Simulation summary

[GGA-PBEsol] Ti grain-boundary diffusion in bcc Mo, Σ9 (114)/[1-10] symmetric tilt boundary (remark: the same calculation in r2SCAN missed its lab check): substitutional titanium energy relative to the most stable titanium state there = 0.00 eV, excess energy of the Ti_Mo–V_Mo defect complex over the most favorable Ti state there = 1.52 eV, excess energy of interstitial or interstitialcy Ti over the most favorable Ti state there = 1.39 eV